Task: estimate the HSE06 result for Si• with Ge, O and Si back bonds near the interface of HfO$_{2}$/SiO$_{2}$ on Si$_{0.75}$Ge$_{0.25}$(001) coherently strained to Si (0.6 Å into the Si0.75Ge0.25 from interface 1, the upper (001) face of Si0.75Ge0.25 against SiO2, total charge 0, reaction: Si• + HCl → Si-Cl + H) (remark: one path at one site in one model; the released atom ends up bonded, not free; an end point may not be fully relaxed; the products have a lower arrangement; not checked against measurements).
Answer: FS energy referenced to the separated reactants, neutral dangling bond and gas-phase HCl 0.17 eV